Simulation summary

Q: What does r2SCAN meta-GGA give for a neutral Si vacancy (V_Si) in monoclinic Ca2Ir2Si in C2/c (in the silicon-rich limit)?
A: The formation energy is 4.43 eV.

Task: estimate the r2SCAN meta-GGA result for a neutral Eu vacancy in Eu2HoTaO6 in P21/c (Eu-rich).
Answer: formation energy 2.14 eV

Q: What does r2SCAN meta-GGA give for a neutral F vacancy (V_F) in rhombohedral La2OSeF2 in R-3m (6c position, (x, y, z) = (0, 0, 0.04), fluorine-rich environment)?
A: The formation energy is 6.22 eV.

Q: What does r2SCAN+rVV10 give for a neutral F vacancy (V_F) in monoclinic GeTaF7 in P21 (Wyckoff position 2a at (0.38, 0.98, 0.4), F-rich limit)?
A: The formation energy is 5.18 eV.

Task: estimate the r2SCAN+rVV10 result for a neutral Te vacancy (Vac_Te) in tetragonal V2Te in P4/nmm (in the tellurium-rich limit).
Answer: formation energy 0.87 eV

Q: What does r2SCAN meta-GGA give for a neutral Ir vacancy in CaInIrO6 in P-31c (Ir-rich)?
A: The formation energy is 4.92 eV.

Task: estimate the r2SCAN meta-GGA result for a neutral Ca vacancy (V_Ca) in rhombohedral Ca2Cu2Zn15 in R-3m (in the calcium-rich limit).
Answer: formation energy 2.95 eV

Task: estimate the r2SCAN+rVV10 result for a neutral S vacancy (V_S) in 3R-tungsten disulfide in R3m (Wyckoff position 3a at (0, 0, 0.25), S-rich limit).
Answer: formation energy 3.21 eV

Q: What does r2SCAN meta-GGA give for a neutral Zr vacancy (V_Zr) in tetragonal Zr2Ni2In in P4/mbm (in the zirconium-rich limit)?
A: The formation energy is 3.75 eV.

Q: What does r2SCAN meta-GGA give for a neutral Nb vacancy (V_Nb) in R-niobium pentoxide (in the niobium-rich limit)?
A: The formation energy is 13.30 eV.

Task: estimate the r2SCAN+rVV10 result for a neutral Te vacancy in Ag2GaAlTe4 in I-4 (Te-rich).
Answer: formation energy 2.59 eV

Q: What does r2SCAN meta-GGA give for a neutral Bi vacancy in Ba2BiTaO6 in C2/m (Bi-rich)?
A: The formation energy is 3.20 eV.

Q: What does r2SCAN meta-GGA give for a neutral Ga vacancy (V_Ga) in monoclinic Ga2Ti7O6 in C2/m (in the gallium-rich limit)?
A: The formation energy is 2.77 eV.

Task: estimate the r2SCAN meta-GGA result for a neutral N vacancy in Hf3AlN in Cmcm (N-rich).
Answer: formation energy 4.65 eV

Q: What does r2SCAN meta-GGA give for a neutral Mg vacancy in MgPt5P in P4/mmm (Mg-rich)?
A: The formation energy is 3.93 eV.

Q: What does r2SCAN meta-GGA give for a neutral Si vacancy (V_Si) in hexagonal BaSnSi3O9 in P-6c2 (in the silicon-rich limit)?
A: The formation energy is 13.39 eV.

Q: What does r2SCAN+rVV10 give for a neutral Cd vacancy (V_Cd) in cubic ordered Hg0.125Cd0.875Te in F-43m (24g position, fractional coordinates 0.0, 0.25, 0.25, Cd-rich chemical potential)?
A: The formation energy is 2.58 eV.

Task: estimate the r2SCAN meta-GGA result for a neutral Eu vacancy (V_Eu) in hexagonal EuZn5 in P6/mmm (in the europium-rich limit).
Answer: formation energy 2.68 eV

Q: What does r2SCAN meta-GGA give for a neutral Co vacancy (V_Co) in tetragonal HfCo2Si2 in I4/mmm (in the cobalt-rich limit)?
A: The formation energy is 1.29 eV.

Task: estimate the r2SCAN meta-GGA result for a neutral O vacancy in Sr2ZnGe2O7 in P-421m (site 4e at 0.36 0.86 0.72, O-rich).
Answer: formation energy 3.60 eV

Q: What does r2SCAN meta-GGA give for a neutral C vacancy (V_C) in trigonal ScHf3C2S2 in P3m1 (under carbon-rich conditions, on the 1c site at fractional coordinates 2/3, 1/3, 0.9)?
A: The formation energy is 2.97 eV.

Task: estimate the r2SCAN meta-GGA result for a neutral B vacancy (V_B) in rhombohedral boron subphosphide in R-3m (B-rich environment, lattice site 18h, frac. coords 0.1 0.9 0.38).
Answer: formation energy 5.18 eV

Q: What does r2SCAN meta-GGA give for a neutral Pd vacancy (V_Pd) in orthorhombic SrPd5Ga2 in Immm (2d site (0.5, 0, 0.5), under Pd-rich conditions)?
A: The formation energy is 1.37 eV.

Q: What does r2SCAN meta-GGA give for a neutral Co vacancy in B2 TiCo in Pm-3m (Co-rich)?
A: The formation energy is 1.98 eV.

Task: estimate the r2SCAN meta-GGA result for a neutral Si vacancy (V_Si) in tetragonal pentamolybdenum trisilicide (Wyckoff position 4a at (0, 0, 0.25), Si-rich limit).
Answer: formation energy 2.54 eV

Task: estimate the r2SCAN+rVV10 result for a neutral As vacancy in Sr3AlAs3 in Cmce (site 8f at 0 0.21 0.4, As-rich).
Answer: formation energy 3.65 eV

Task: estimate the r2SCAN+rVV10 result for a neutral Te vacancy (V_Te) in trigonal Bi4GeTe7 in P-3m1 (2c position, (x, y, z) = (0, 0, 0.22), tellurium-rich environment).
Answer: formation energy 1.62 eV

Q: What does r2SCAN+U give for a neutral Ni vacancy in NiTa2O6 in P42/mnm (Ni-rich)?
A: The formation energy is 5.26 eV.

Task: estimate the r2SCAN meta-GGA result for a neutral Sc vacancy (V_Sc) in cubic double perovskite Ba2ScTaO6 (in the scandium-rich limit).
Answer: formation energy 13.71 eV

Q: What does r2SCAN meta-GGA give for a neutral O vacancy (V_O) in thortveitite (scandium disilicate) (2c position, (x, y, z) = (0, 0, 0.5), oxygen-rich environment)?
A: The formation energy is 5.58 eV.

Q: What does r2SCAN+U give for a neutral O vacancy (V_O) in cubic nickel germanate in Fd-3m (in the oxygen-rich limit)?
A: The formation energy is 4.36 eV.

Q: What does r2SCAN meta-GGA give for a neutral vanadium vacancy (Vac_V) in Heusler Fe2VGa (in the vanadium-rich limit) (remark: ends as Fe on V's site beside a vacancy of Fe)?
A: The formation energy is 1.74 eV.